- V6Ga7 [Cm]: r2SCAN mean Bader charge on vanadium atoms 0.50 e, mean Bader charge on gallium atoms -0.43 e